Simulation summary

Co (P63/mmc), randomly placed interstitial H atoms, 3.1 per 100 lattice sites, begun with parallel moments, atoms at rest, averaged over directions by PBEsol + Kubo-Greenwood (remark: not checked against measurements; the extrapolation to zero broadening is over 20% unsure; may be somewhat high, as the method gives the perfect crystal a resistivity too; functionals differ widely on it) => single-spin-channel residual resistivity ρ0 (spin parallel to the initial magnetisation) 6.1 micro-ohm cm, spin-resolved residual resistivity for spin opposite to the starting magnetization 7.2 micro-ohm cm